NaTi2O4 [Imm2] by LAK (remark: doubtful: it includes the strain energy of another functional's geometry) → energy per atom referenced to the Pnma structure 127.2 meV/atom